Simulation summary

## tetragonal Li₄OCl₂ (I4/mmm)
r2SCAN meta-GGA results
volume per atom: 13.2 Å³ per atom

## HfTi3N4 (Cmmm)
r2SCAN meta-GGA results
degree of elongation of the equilibrium particle shape: 1.02
ECS flatness: 1.004
percentage of total facet area from the dominant form in the equilibrium morphology: 67 %
area-averaged γ of the equilibrium crystal shape (ECS): 1.51 J/m2
formation energy of a 5-nanometer particle: -1.765 eV/atom
particle sphericity from the Wulff construction: 0.81

## tetragonal AgCu₂SbSe₄ (I4̄2m)
r2SCAN+rVV10 results
volume per atom: 23.8 Å³ per atom

## tetragonal Sr₈AuBi₅ (I4̄)
r2SCAN+rVV10 results
degree of elongation of the equilibrium particle shape: 1.08
ECS flatness: 1
percentage of total facet area from the dominant form in the equilibrium morphology: 26 %
area-averaged γ of the equilibrium crystal shape (ECS): 0.67 J/m2
formation energy of a 5-nanometer particle: -0.885 eV/atom
particle sphericity from the Wulff construction: 0.96

## NbPt3 (Pmmn), (102) surface
DFT (PBEsol) results
surface energy per unit area: 2.38 J/m2

## BiAsTe3 (P21/m), (10-2) surface
r2SCAN+rVV10 results
surface energy per unit area: 0.33 J/m2

## trigonal Li₂BaS₂ (P3̄m1)
r2SCAN meta-GGA results
ε_elec from r2SCAN: 4.11

## tetragonal Mg₄Hg₃Sn(112) slab (P4/mmm)
r2SCAN meta-GGA results
workfunction: 3.95 eV

## tetragonal SnGeS₄(110) slab (I4̄)
r2SCAN+rVV10 results
surface energy per unit area: 0.51 J/m2

## rhombohedral Y₄BS₃ (R3̄m)
r2SCAN+rVV10 results
compression modulus: 92 GPa

## hexagonal La₃CuSiS₇ (P6₃)
HSE06 hybrid DFT results
computed direct band gap: 2.82 eV
computed Eg (with SOC): 2.66 eV

## cubic perovskite CsCaF₃
r2SCAN+rVV10 results
volume per atom: 18.1 Å³ per atom